PBEsol gives Rh$_3$Ti$_2$ in I4/mmm a lowest zone-centre optic mode frequency (negative when imaginary) of 94.22 1/cm.

AM05 predicts that a (10$\bar{1}$0)-oriented surface of BaKSb in P6$_3$/mmc (10.3 Å thin film) has a surface energy per unit area of 0.84 J m-2.

PBEsol gives CuRh$_5$Fe$_4$ in P4/mmm a mean atomic volume of 13.0 Å^3/atom.

HSE06 predicts that zinc replacing mercury in SnHgCu$_2$S$_2$Te$_2$ in Fmm2 (1 of 4 replaced) has an energy of substitution of -0.89 eV.

TASK predicts that Na$_3$BaCa$_2$Sb$_2$Bi in Amm2 (remark: doubtful) has an electron effective mass m* of 0.38 m_0.

PBEsol gives a (010)-oriented surface of InAgMg$_2$Se$_4$ in Cm (6.4 Å thin film) an ionization potential (IP) of 5.21 eV.

r2SCAN predicts that a neutral cadmium vacancy defect (site 1 of 2) in ordered Mg$_{0.4}$Cd$_{0.6}$S in Imm2 (periodic cell with 30 atoms) has a total spin moment m$_s$ of the cell of 2 Bohr magnetons and a largest local spin magnetic moment μ$_{spin}$ of 0.389 Bohr magnetons.

r2SCAN+D3(BJ) predicts that Ir substituting for Rh in TaNbMoRh in F-43m (1 in 8) has a DOS within ~0.4 eV of E$_F$ of 0.830 states/eV per atom.

PBEsol predicts that sulfur replacing oxygen (2-fold site) in Cu$_2$IrO$_5$ in C2/c (1 of 30 replaced) has a DOS within ~0.4 eV of E$_F$ of 0.683 states/eV per atom.

rVV10 predicts that carbon replacing selenium in α-germanium monoselenide (1 of 16 replaced) has an energy of substitution of 3.85 eV.

r2SCAN+rVV10 predicts that ZrSrP$_2$O$_8$ in P$\bar{1}$ has a computed max. energy gap near E$_F$ of 4.891 eV and a computed gap between the highest occupied and lowest unoccupied levels of 4.891 eV.

r2SCAN predicts that Cd$_3$Zn$_5$Hg$_2$S$_2$Te$_8$ in P1 has a computed electronic band gap of 1.04 eV.

r2SCAN gives a neutral Ga vacancy (10-fold site) in V5Ga3 in Fmmm (32-atom cell, V-rich) a formation energy of 3.14 eV.

AM05 gives N substituting for O in K2LaO6I in Fm-3m (16.7% N) a total spin moment m$_s$ of the cell of 1 Bohr magnetons and a largest local spin magnetic moment μ$_{spin}$ of 0.517 Bohr magnetons.

r2SCAN gives PtPd$_5$Yb$_2$ in I4/mmm a mean atomic volume of 16.9 Å^3/atom.

SevenNet-l3i5 (machine-learned potential) predicts that InZnFe$_{12}$Ge$_2$ in I4/mmm has a polycrystalline shear wave velocity of 2.397 km/s and an elastic Debye temperature θ$_D$ of 346.8 K.